Calculations on CuPt-ordered In2PAs (R3m) (-1.5% biaxial strain in the (10-10) plane) with r²SCAN yield a volume of 26.6 Å³/atom.
With r²SCAN, we obtain for a sheet of CrSBr (-1.2% uniaxial strain in its plane, at right angles to a shortest lattice vector) a net moment of 1.00 μB/atom.
Calculations on Zn6S2Se3Te (P3m1) with PBEsol yield an energy of formation of -0.64 eV/atom.
Calculations on Au2AgPd (P-6m2) with PBE yield a volume of 17.2 Å³/atom.